Crystal, Symmetry, Theory, Result
silver scandium zirconium telluride Ag3ScZrTe5, R3m, r²SCAN+rVV10, net spin moment 0.00 Bohr magnetons per atom
SnIr2O7, P21/c, r²SCAN+rVV10, density 9.32 g cm⁻³; E_compound − E_competing phases 64 meV atom⁻¹; cohesion energy 4.98 eV/atom; N(E_F) 0.23 per eV per atom
Magnéli phase Ti6O11, P-1, "r²SCAN+DMFT at 600 K, paramagnetic", largest equal-time local moment along one axis in DMFT 1.36 μB; maximum single-axis long-lived local moment of the paramagnetic phase from DMFT 0.91 μB
BiMnTeO6, P2_1/c, r²SCAN+U, energy lowering from the most stable collinear to a spiral spin structure 0.0 meV per magnetic atom; angle away from parallel or antiparallel alignment for the spiral's nearest rotating spins 0.00 deg; turn angle per unit length of the magnetic spiral 0 ° per nm